Compound; System; Method; Remark; Result
nucleophilic cleavage by F⁻ of the Si–N bond in the Si(NH₂)₂F-NHSiH₃ cluster model of Si3N4 in aqueous media; 1 further explicit water, etchant at 1 mol/L, associative path; LC-ωPBE-D3(BJ)/SMD//B3LYP-D4; "this method missed its lab check; with so few waters the separated reactants lie too high, so the etchant seems too reactive"; "reactant-complex free energy at 25 °C, referenced to the free reactants 16.1 kJ/mol; Gibbs free energy of the first transition state (Si-F bond formation) relative to the separated reactants at 25 °C 32.4 kJ/mol; ΔG of the adduct intermediate with respect to the separate reactants at 25 °C -17.8 kJ/mol; Gibbs free energy of TS2 (Si–N bond cleavage with H transfer) relative to the separated reactants at 25 °C 74.1 kJ/mol; Gibbs free energy of the product complex relative to the separated reactants at 25 °C -33.0 kJ/mol"
the aqueous cleavage of the Si-O bond of Si(OSi(OH)3)2F-OSi(OH)3 (a cluster model of SiO2) by F⁻; 3 further explicit waters, etchant at 1 mol/L, associative path; LC-ωPBE-D3(BJ)/SMD//B3LYP-D4; this method missed its lab check; "reactant-complex free energy at 25 °C, referenced to the free reactants -12.0 kJ/mol; ΔG of the adduct intermediate with respect to the separate reactants at 25 °C 21.2 kJ/mol; ΔG‡(TS2) with respect to the separated reactants for Si–O bond scission at 25 °C 62.8 kJ/mol; Gibbs free energy of the product complex relative to the separated reactants at 25 °C 29.9 kJ/mol"
aqueous Si–Si hydrolysis of the silicon model cluster Si(OH)₃–SiH₃; associative reaction in pure water with 2 more waters included explicitly; DLPNO-CCSD(T)/CBS//B3LYP-D4 plus ωB97M-V/SMD solvation; this method missed its lab check; "reactant-complex free energy at 25 °C, referenced to the free reactants 17.3 kJ/mol; relative Gibbs energy of intermediate 1 (adduct, 25 °C, separated reactants = 0) 107.8 kJ/mol; relative Gibbs energy of the adduct INT2 (25 °C, separated reactants as zero) 74.3 kJ/mol; Gibbs energy of the third transition state relative to the separated reactants (Si-Si breaks, 25 °C) 110.3 kJ/mol; Gibbs free energy of the product complex relative to the separated reactants at 25 °C -96.7 kJ/mol"
the aqueous cleavage of the Si-N bond of Si(NH2)2F-NHSiH3 (a cluster model of silicon nitride) by acid hydrolysis with H3O⁺; 1 further explicit water, etchant at 1 mol/L, associative path; r2SCAN-D4/SMD//B3LYP-D4; "this method missed its lab check; with so few waters the separated reactants lie too high, so the etchant seems too reactive"; "reactant-complex free energy at 25 °C, referenced to the free reactants -20.4 kJ/mol; Gibbs free energy of the first transition state (Si-O bond formation) relative to the separated reactants at 25 °C -10.5 kJ/mol; relative Gibbs energy of intermediate 1 (adduct, 25 °C, separated reactants = 0) -34.4 kJ/mol; ΔG‡ of TS2 (2 H transfers) measured from the separated reactants at 25 °C -16.5 kJ/mol; relative Gibbs energy of the adduct INT2 (25 °C, separated reactants as zero) -95.8 kJ/mol; third transition-state free energy at 25 °C for silicon–oxygen bond formation with hydrogen transfer, referenced to infinitely separated reactants -29.7 kJ/mol"
aqueous cleavage of the Si-F bond of Si(OSiH3)3-F (a cluster model of fluorinated SiO2) by HO2⁻ (keeping its O-O bond); 3 extra explicit H2O, [etchant] = 1 M, associative pathway; ωB97M-V/SMD//B3LYP-D4; this method missed its lab check; "reactant-complex free energy at 25 °C, referenced to the free reactants 21.7 kJ/mol; ΔG of the adduct intermediate with respect to the separate reactants at 25 °C -17.6 kJ/mol; ΔG‡(TS2) with respect to the separated reactants for Si–F bond scission at 25 °C 9.1 kJ/mol; Gibbs free energy of the product complex relative to the separated reactants at 25 °C -3.5 kJ/mol"
aqueous-phase hydrolysis of the Ga-As linkage by water in the GaCl₂(H₂O)-AsH₂ cluster representing GaAs; hydrolysis in pure H₂O, 3 explicit waters in addition to the reactants; LC-ωPBE-D3(BJ)/SMD//B3LYP-D4; "this method missed its lab check; includes the metal's uptake of water; the metal may hold too few waters"; "reactant-complex free energy at 25 °C, referenced to the free reactants -7.2 kJ/mol; ΔG‡ of the first step (H transfer) measured from the separated reactants at 25 °C 45.9 kJ/mol; ΔG(separated reactants → intermediate) at 25 °C (bond intact, no new groups on the metal other than aqua ligands) 16.5 kJ/mol; ΔG‡(TS2) with respect to the separated reactants for Ga–As bond scission at 25 °C 39.5 kJ/mol; Gibbs free energy of the product complex relative to the separated reactants at 25 °C -3.6 kJ/mol"
the aqueous cleavage of the Ti-N bond of Ti(OOH)(OH)2-NHTi(OH)3 (a cluster model of titanium nitride in peroxide) by OH⁻; 3 further explicit waters, etchant at 1 mol/L, hydrolysis; LC-ωPBE-D3(BJ)/SMD//B3LYP-D4; "this method missed its lab check; includes the metal's uptake of water; the metal may hold too few waters; forms with a further bridge, which can be much lower, were left out"; "reactant-complex free energy at 25 °C, referenced to the free reactants -32.4 kJ/mol; activation free energy ΔG‡ for breaking the Ti-N bond at 25 °C (referenced to infinitely separated reactants) -17.6 kJ/mol; Gibbs free energy of the product complex relative to the separated reactants at 25 °C -122.5 kJ/mol"
F⁻-mediated splitting of Si(OH)F₂-OSi(OH)₃ (SiO₂ model cluster) at its Si–O bond under aqueous conditions; 3 extra explicit H2O, [etchant] = 1 M, associative pathway; ωB97M-V/SMD//B3LYP-D4; this method missed its lab check; "reactant-complex free energy at 25 °C, referenced to the free reactants -10.3 kJ/mol; Gibbs free energy of the first transition state (Si-F bond formation) relative to the separated reactants at 25 °C 6.1 kJ/mol; relative Gibbs energy of intermediate 1 (adduct, 25 °C, separated reactants = 0) -29.2 kJ/mol; ΔG(separated reactants → transition state 2) for forming the Si–O bond at 25 °C 8.8 kJ/mol; relative Gibbs energy of the adduct INT2 (25 °C, separated reactants as zero) 2.8 kJ/mol; ΔG‡(TS3) relative to separated reactants (Si–O scission + 3 H transfers, 25 °C) 42.2 kJ/mol"
aqueous-phase rupture of the Sn–O linkage by H₂SO₄ in a tin-oxo photoresist modeled as the cluster Sn(CH₃)(OH)₂-OSn(OH)₂CH₃; explicit solvation by 3 extra waters, 1 molar etchant in preassociated form, bond from metal to entering group formed first; PBE0-D3(BJ)/SMD//B3LYP-D4; "this method missed its lab check; includes the metal's uptake of water; the metal may hold too few waters; forms with a further bridge, which can be much lower, were left out"; "reactant-complex free energy at 25 °C, referenced to the free reactants -53.7 kJ/mol; Gibbs free energy of the first transition state (Sn-O bond formation) relative to the separated reactants at 25 °C -39.9 kJ/mol; relative free energy of the pre-cleavage intermediate carrying a new non-aqua ligand on the metal (25 °C, sum of isolated reactants set to zero) -74.1 kJ/mol; ΔG‡(TS2) with respect to the separated reactants for Sn–O bond scission at 25 °C -49.0 kJ/mol; Gibbs free energy of the product complex relative to the separated reactants at 25 °C -55.2 kJ/mol"
aqueous oxidation of the Si-H bond of Si(OSiH3)3-H (a cluster model of silicon's native oxide) by H2O2 with H3O⁺; stepwise oxidation mechanism, with 3 additional explicit waters, etchant as a preformed complex at 1 M; r2SCAN-D4/SMD//B3LYP-D4; this method missed its lab check; "reactant-complex free energy at 25 °C, referenced to the free reactants 26.8 kJ/mol; first transition-state Gibbs energy referenced to infinitely separated reactants (silicon–oxygen bond formation and 2 hydrogen transfers, 25 °C) 72.3 kJ/mol; ΔG of the adduct intermediate with respect to the separate reactants at 25 °C 74.8 kJ/mol; Gibbs energy of the second transition state relative to the separated reactants (H-O forms, Si-H breaks, O-O breaks and 2 H transfers, 25 °C) 79.7 kJ/mol; Gibbs free energy of the product complex relative to the separated reactants at 25 °C -441.1 kJ/mol"
Ge–Si bond cleavage in GeH(GeH₃)(SiH₃)-SiH₃ (a cluster model of SiGe) by HF₂⁻ in aqueous solution; adduct-free direct pathway, 1 M etchant, 3 added explicit waters; PBE0-D3(BJ)/SMD//B3LYP-D4; this method missed its lab check; "reactant-complex free energy at 25 °C, referenced to the free reactants 29.0 kJ/mol; Gibbs energy of the transition state relative to the separated reactants (Si-F forms, Ge-F forms, Ge-Si breaks and H transfer, 25 °C) 179.5 kJ/mol; Gibbs free energy of the product complex relative to the separated reactants at 25 °C 55.7 kJ/mol"
breaking of the Ti-O bond in a cluster model of TiO₂, Ti(OH)₃-OTi(OH)₃, on reaction with H₃PO₄ in the aqueous phase; 3 added explicit waters, c(etchant) = 1 mol/L, via initial addition of the new group to the metal; ωB97M-V/C-PCM//B3LYP-D4; "this method missed its lab check; includes the metal's uptake of water; the metal may hold too few waters; forms with a further bridge, which can be much lower, were left out"; "reactant-complex free energy at 25 °C, referenced to the free reactants 2.9 kJ/mol; Gibbs free energy of the first transition state (Ti-O bond formation) relative to the separated reactants at 25 °C 5.3 kJ/mol; free energy of intermediate 1 (bond not yet cleaved, new ligand other than water bound to the metal) at 25 °C with respect to the separated reactants -28.1 kJ/mol; ΔG(separated reactants → transition state 2) for forming the Ti–O bond at 25 °C -6.8 kJ/mol; Gibbs energy of the 2nd intermediate with respect to the infinitely separated reactants at 25 °C (bond retained, new group other than water coordinated to the metal) -39.9 kJ/mol; free energy of the third activated complex (H transfer) relative to the sum of the individual reactant free energies at 25 °C 4.8 kJ/mol"
aqueous cleavage of the Sn-O bond of Sn(OH)3-OGa(OH)2(H2O) (a cluster model of an oxide of In, Ga, Zn or Sn, such as IGZO or ITO) by HCl; explicit solvation by 3 extra waters, 1 molar etchant in preassociated form, bond from metal to entering group formed first; LC-ωPBE-D3(BJ)/SMD//B3LYP-D4; "this method missed its lab check; includes the metal's uptake of water; the metal may hold too few waters; forms with a further bridge, which can be much lower, were left out"; "reactant-complex free energy at 25 °C, referenced to the free reactants -83.4 kJ/mol; Gibbs free energy of the first transition state (Sn-Cl bond formation) relative to the separated reactants at 25 °C -42.8 kJ/mol; free energy of intermediate 1 (bond not yet cleaved, new ligand other than water bound to the metal) at 25 °C with respect to the separated reactants -71.5 kJ/mol; ΔG‡ of TS2 (2 H transfers) measured from the separated reactants at 25 °C -65.7 kJ/mol; Gibbs energy of the 2nd intermediate with respect to the infinitely separated reactants at 25 °C (bond retained, new group other than water coordinated to the metal) -102.8 kJ/mol; free energy at 25 °C of the third activated complex (cleavage of the Sn-O bond) with the separated reactants taken as zero -54.0 kJ/mol"
the aqueous cleavage of the Si-Si bond of SiF3-Si(SiH3)3 (a cluster model of silicon) by water; 3 further explicit waters, in pure water, associative path; LC-ωPBE-D3(BJ)/SMD//B3LYP-D4; this method missed its lab check; "reactant-complex free energy at 25 °C, referenced to the free reactants 22.7 kJ/mol; Gibbs free energy difference ΔG at 25 °C of transition state 1 (Si-O formation accompanied by H transfer) with respect to the sum of the isolated reactants 49.9 kJ/mol; relative Gibbs energy of intermediate 1 (adduct, 25 °C, separated reactants = 0) 4.6 kJ/mol; ΔG‡ of TS2 (Si–Si scission, 25 °C) measured from the separated reactants 84.7 kJ/mol; Gibbs free energy change at 25 °C from the separated reactants to the second intermediate, with the bond broken and a new group bonded to the central atom 65.5 kJ/mol; free energy of the third transition state (3 hydrogen transfers) relative to the isolated reactants at 25 °C 69.2 kJ/mol"
aqueous-phase hydrolysis of the Sn-O linkage by water in the Sn(OH)₂F-OSn(OH)₃ cluster representing SnO₂; hydrolysis in pure H₂O, 3 explicit waters in addition to the reactants; PBE0-D3(BJ)/SMD//B3LYP-D4; "this method missed its lab check; includes the metal's uptake of water; the metal may hold too few waters; forms with a further bridge, which can be much lower, were left out"; "reactant-complex free energy at 25 °C, referenced to the free reactants -89.3 kJ/mol; activation free energy ΔG‡ for breaking the Sn-O bond at 25 °C (referenced to infinitely separated reactants) -50.0 kJ/mol; Gibbs free energy of the product complex relative to the separated reactants at 25 °C -65.9 kJ/mol"
aqueous cleavage of the Si-Si bond of SiH3-SiH3 (a cluster model of silicon) by HF with acetic acid; 3 additional explicit water molecules, 1 M preassociated etchant, direct pathway without adduct formation; DLPNO-CCSD(T)/CBS//B3LYP-D4 plus ωB97M-V/SMD solvation; this method missed its lab check; "reactant-complex free energy at 25 °C, referenced to the free reactants 31.8 kJ/mol; free energy of activation (ΔG‡) measured from the separate reactants for Si-Si bond rupture accompanied by Si-F bond formation and 4 hydrogen transfers at 25 °C 114.0 kJ/mol; Gibbs free energy of the product complex relative to the separated reactants at 25 °C -56.5 kJ/mol"